compound & system & functional & kinetic energy of the Cu along the normal (at 14.24 fs) [eV] & kinetic energy of the Cu along the normal (at 26.28 fs) [eV] & kinetic energy of the Cu along the normal (at 42.24 fs) [eV] & kinetic energy of the Cu along the normal (at 60.02 fs) [eV] & kinetic energy of the Cu along the normal (at 80.7 fs) [eV] & kinetic energy of the Cu along the normal (at 105.93 fs) [eV] \\
\hline
initially bare Cu(100), then modified (added Cl: 3.9 per nm²) & recoil ejection of Cu from the surface, kick along the outward normal to the Cu atom, which has 8 Cu-Cu and 1 Cu-Cl bonds to the surface and lies 1.69 Å below the highest atom, 1.01 nm² cell at 0 K, one trajectory after a recoil of 5.417 eV & r2SCAN molecular dynamics & 4.91 & 4.06 & 3.11 & 2.35 & 1.63 & 0.99 \\